First-principles data

thermal ALD of CoSi on Co/Si-terminated CoSi(100) using CoCl2(tmeda) followed by SiH3N(CH3)2, doses: 10 Pa for 2 s then 100 Pa for 10 s, with 5 s purges, tmeda: tetramethylethylenediamine by a mean-field microkinetic model on rev-vdW-DF2 (worse than guessing on published processes) (remark: this model missed its lab check; growth from the precursor alone may be false; the precursor already loosens a ligand as it lands; the model has no sink for the precursor's carbon, so any that stays limits growth; some by-products' volatility is assumed; no growth of CoSi, with solid C favoured; that may be false, as this functional puts deposition too far uphill; not yet steady) => net Co growth per cycle (100 °C) 0.020 atoms/nm², net Si growth per cycle (100 °C) 0.040 atoms/nm²
thermal ALD of CoSi2 on its own Si-terminated (111) facet with Co(iPr2DAD)2 in the first half-cycle and SiH3N(CH3)2 in the second, doses: 10 Pa for 2 s then 100 Pa for 10 s, with 5 s purges, iPr-dad: 1,4-diisopropyl-1,4-diazabutadiene by a mean-field microkinetic model on r²SCAN+rVV10//rev-vdW-DF2 (worse than guessing on published processes) (remark: this model missed its lab check; growth from the precursor alone may be false; the model has no sink for the precursor's carbon, so any that stays limits growth; no growth of CoSi2, with solid C favoured; that may be false, as this functional puts deposition too far uphill) => net Co growth per cycle (100 °C) 0.00 atoms/nm², net Si growth per cycle (100 °C) 0.00 atoms/nm²